Calculated properties

tetragonal spinel nickel chromite, substitutional Pt impurity at the Ni site (Pt_Ni), 1 of 4 replaced | BEEF-vdW (remark: doubtful) | N(E) within ~0.4 eV of EF: 0.598 states/eV per atom | spin polarisation of the electronic states near the Fermi level: 11.12 % | total spin magnetic moment of the cell: 21.59 Bohr magnetons | largest on-site spin moment: 2.668 Bohr magnetons